beta-Ge3N4 [P63/m], C substituting for N (site 2 of 2), 1 in 16 / r2SCAN / M_tot per cell: 1 Bohr magnetons / largest local magnetic moment (spin contribution): 0.419 Bohr magnetons
Ti2CO [R-3m], (11-20) surface, 6.0 Å film / RPBE / theoretical E_g: 0.00 eV
titanium tantalum silicide (TiTaSi₄) [Amm2, #38], neutral Ta vacancy, 30-atom cell, from the pure elements / PBEsol / defect formation energy: 1.16 eV
ordered Hf₀.₄Zr₀.₆N [C2/m, #12], C atom occupying a N lattice site (site 1 of 3), 20% C / r2SCAN+rVV10 / D(E) averaged from about 0.4 eV below to about 0.4 eV above E_F: 0.266 states/eV per atom
In3Ga2P3As2 [Imm2], (010) surface, 6.1 Å film / LDA / electron affinity χ: 5.08 eV
vanadium tungsten silicide (VW₂Si₆) [C2/m, #12], (0 1 0) face, 6.7 Å film / r2SCAN+SOC (remark: doubtful: it includes the strain energy of another functional's geometry) / γ_surf: 2.35 J/m²
graphite (C) [P6₃/mmc, #194], substitutional O (site 1 of 2), under +3% of biaxial strain in the (0001) plane, 1 in 48 / rVV10 (remark: doubtful: the cell's symmetry or starting geometry may have kept it from a lower structure) / energy of substitution: 2.81 eV
Zn5S4Se [Cm] / PET-OMAD-S (machine-learned potential) / Voigt–Reuss–Hill shear modulus: 32.08 GPa / VRH-averaged elastic modulus E: 83.91 GPa / polycrystalline Poisson's ratio ν (Hill average): 0.308 / speed of sound (longitudinal, polycrystalline): 5.081 km s⁻¹ / transverse acoustic velocity v_T in polycrystalline form: 2.677 km s⁻¹ / Debye temperature Θ_D from the average sound velocity: 329.3 K
Al₃Ga₃As₄P₂ [Cm, #8] / WC / electron effective mass m*: 0.13 m_e
Li2ReCl6 [R-3] / MACE-MPA-0+D3(BJ) (machine-learned potential) / bulk modulus B_0: 16 GPa
Cu-Zn compound Cu₄Zn [I4/m, #87] / PBE / a: 5.800 angstrom / lattice parameter c: 3.686 angstrom
BeTeO₄ [I4̄, #82], Au atom occupying a Be lattice site, 1 in 5 / LDA / M_tot per cell: 1 Bohr magnetons / largest local magnetic moment (spin contribution): 0.448 Bohr magnetons
BiSi₂TaO₈ [I4̄m2, #119], (1 0 0) face, 3.4 Å film / HSE06@PBE / electron affinity χ: 4.10 eV
ScCu2GaO4 [P-3m1], (11-20) surface, 6.2 Å film / r2SCAN / E_vac − E_VBM: 4.49 eV
Ba₂Ti₂S₅O [I4/mmm, #139] / TPSS (remark: doubtful: it includes the strain energy of another functional's geometry) / mixing enthalpy with respect to Pm3̄m BaTiO₃ and Pm3̄m BaTiS₃: 37.22 meV atom⁻¹
Cs-Ba compound CsBa [Pm3̄m, #221] / LDA / D(E) averaged from about 0.4 eV below to about 0.4 eV above E_F: 1.689 states/eV per atom / alloy formation energy referenced to the Im3̄m phases of barium and cesium: 232.4 meV atom⁻¹